DFT results

| compound | case | functional | remark | result |
|---|---|---|---|---|
| H-modified Mo(110) (28.6 H nm⁻² added to the bare surface) | recoil ejection of MoH2 from the surface, kick along the outward normal to the group MoH2 as a whole, which has 6 Mo-Mo and 5 Mo-H bonds to the surface and whose Mo lies 1.59 Å below the highest atom, 0.84 nm² cell at 0 K, one trajectory after a recoil of 6.639 eV, the departing fragment being the kicked atoms with any ligands that hung on them, less any that have broken away | r2SCAN molecular dynamics | - | F_restore on the departing fragment, t = 193.99 fs -0.18 eV/Å |
| indium gallium oxide (amorphous, 1 In per 5 Ga) | In atom (with a share of the trapped electrons; neighbours O at 2.07, 2.18, 2.23 and 2.50 Å; nearest metal Ga at 2.60 Å; 3.67 Å from the defect) at interstitial H (charge -1; as a hydroxyl; nearest metals Ga at 2.6 Å, In at 2.7 Å, Ga at 2.8 Å, Ga at 2.9 Å and Ga at 3.2 Å) | r2SCAN meta-GGA | such values missed their lab check, which had only other elements; a learned potential made the glass; metals trap two of the electrons, and in HSE06 such forms are almost never as stable as charge +1; includes a lasting rearrangement of the glass | quadrupole coupling constant C_Q of ¹¹⁵In -403 MHz; quadrupolar asymmetry 0.21 |
| (0001)-oriented β-Si₃N₄ with 6.0 NH₂ and 6.0 NH surface species per nm² | band of the antisymmetric C-H stretch of CH3 bonded to N (the lower in wavenumber of 2 such; 4 modes per cell) at the reacting site before the step N-Hf(NH2)(NMe2)2* + NH3 → N-Hf(NH2)2(NMe2)* + HNMe2 (earlier: Hf(NMe2)4 binds at N-H and loses NMe2 as HNMe2, then NH3 replaces the grafted group's NMe2 with NH2, releasing HNMe2), simulation cell of 1.5 nm² | GGA-PBEsol | such values missed their lab check in r2SCAN+rVV10 | mean harmonic wavenumber weighted by IR intensity 2865 1/cm |
| a-Al₂O₃ (7.2 OH/nm²) | band of the Al-O stretch of OH bonded to Al (mixed with the motion of the slab's own bonds; bend of OH bonded to Al; the lower in wavenumber of 2 such; one mode per cell) at the reacting site before the step O-H* + HfCl4 → O-HfCl3* + HCl, simulation cell of 1.1 nm² | r2SCAN+rVV10 | such values missed their lab check in r2SCAN+rVV10; one small patch, and a learned potential made the glass; other bonds also changed, which the equation doesn't show; less sure, as it couples to atoms that were held | harmonic frequency 784 1/cm |